According to DFT-r2SCAN, MnCrIr2O5F3 (space group Pmn21) has a shear modulus of 71 GPa and a Young's modulus of 189 GPa.

According to DFT-r2SCAN, TiVCoB2 (space group Cmmm, no. 65) has a shear modulus of 185 GPa and a Young's modulus of 440 GPa.

At the DFT-r2SCAN level, OsSeS (space group Pca2_1, no. 29) shows a shear modulus of 132.1 GPa and a Young's modulus of 321 GPa.

At the r²SCAN+rVV10 level, CsNO3 (space group P6_3mc, no. 186) shows a shear modulus of 6 GPa and a Young's modulus of 17 GPa.

At the DFT-r2SCAN level, Na3La3Sn2Ge (space group Pmc21) shows a shear modulus of 28 GPa and a Young's modulus of 69 GPa.

At the DFT-r2SCAN level, HgCo2O4 (space group Fd-3m, no. 227) (no spin) shows a shear modulus of 51 GPa and a Young's modulus of 141 GPa.

According to DFT-r2SCAN, CaLaAu2Ge2 (space group P-3m1, no. 164) has a shear modulus of 35 GPa and a Young's modulus of 91 GPa.

According to DFT-r2SCAN, LuFe2Si2 (space group Pbcm, no. 57) has a shear modulus of 104.1 GPa and a Young's modulus of 248 GPa.

According to DFT-r2SCAN, NaClF2 (space group P3_121, no. 152) has a shear modulus of 5.7 GPa and a Young's modulus of 16 GPa.

At the DFT-r2SCAN level, Gd3SnB (space group Pm-3m, no. 221) shows a shear modulus of 46 GPa and a Young's modulus of 111 GPa.

At the DFT-r2SCAN level, Y2Rh2In (space group P4/mbm) shows a shear modulus of 34 GPa and a Young's modulus of 92 GPa.

According to r²SCAN+rVV10, MoP3S2 (space group P2/m, no. 10) has a shear modulus of 27 GPa and a Young's modulus of 67 GPa.